formula; theory; remark; result
CH3Cl(ads) → CH3(ads) + Cl(ads) on Si-terminated RhSi(011) (MnP type, axes b < a < c); RPBE//rev-vdW-DF2; -; "activation energy (Ea) relative to the adsorbed reactant state 0.85 eV; transition-state energy relative to the gas-phase reactant 0.92 eV"
NH* → H* + N* on Al-terminated γ-TiAl(110); r²SCAN+rVV10//rev-vdW-DF2; "the same calculation in rev-vdW-DF2 missed its lab check; the slab's lower magnetic state isn't used"; activation energy (Ea) relative to the adsorbed reactant state 1.03 eV
the reaction CH3CH2I* → C2H5* + I* on Ni(111); RPBE//rev-vdW-DF2; only an estimate, as no saddle converged; "activation energy (Ea) relative to the adsorbed reactant state 0.75 eV; transition-state energy relative to the gas-phase reactant 0.60 eV"
the reaction Mo(N(CH3)2)* → Mo(CH3NCH2)* + H* on Mo/N-terminated β-Mo2N(001); rev-vdW-DF2; "this method missed its lab check; the barrier may be too low, as DFT didn't follow the whole path"; activation energy (Ea) relative to the adsorbed reactant state 0.87 eV